First-principles data

| crystal | space group | system | functional | remark | result |
|---|---|---|---|---|---|
| PbSb2O6 | C2/m | on the lattice of PbV2O6 | HSE | without LO-TO splitting | top optical phonon 851 cm-1 |
| Zn2GeSiBiSb3 | P1 | - | HSE | - | calculated band gap 0.45 eV |
| Pt3GeSi2 | Cm | - | GGA-PBEsol | doubtful: it relaxed to a cell whose proportions differ from the given one's by over 8% | resistivity times mean free path, ρλ (mean over directions) 10.84 10⁻¹⁶ Ω m²; resistivity times mean free path, ρλ (in the basal plane) 9.434 10⁻¹⁶ Ω m²; resistivity times mean free path, ρλ (along c) 15.45 10⁻¹⁶ Ω m²; Poisson's ratio (Hill average) 0.417; longitudinal speed of sound in a polycrystal 3.740 km/s; transverse speed of sound in a polycrystal 1.409 km/s |
| BaLaAl2Ge2 | P-3m1, #164 | - | GGA-PBEsol | - | resistivity times mean free path, ρλ (in the basal plane) 20.01 10⁻¹⁶ Ω m²; resistivity times mean free path, ρλ (along c) 38.28 10⁻¹⁶ Ω m²; Poisson's ratio (Hill average) 0.199; longitudinal speed of sound in a polycrystal 4.810 km/s; transverse speed of sound in a polycrystal 2.947 km/s; elastic Debye temperature 331.2 K |
| Cu2GaAlSe3S | P1, #1 | - | PET-OMat-S (machine-learned potential) | - | bulk modulus 66 GPa |
| Au6LiAg | Cmmm, #65 | uniaxial strain ε = -0.75% along [010] | r²SCAN | without LO-TO splitting | top optical phonon 275 cm-1 |
| Cs2Na2ZrS3Se | P1, #1 | at the lattice parameters of Cs2Ag2ZrS3Se | HSE | - | calculated band gap 3.57 eV |
| LaYTl2Te2S2 | P2/m | - | PET-MAD-S 1.6 (machine-learned potential) | doubtful: the cell and its end members may not have kept one structure | energy of mixing from LaYTl2S4 and LaYTl2Te4 in the P2/m structure 66.39 meV/atom |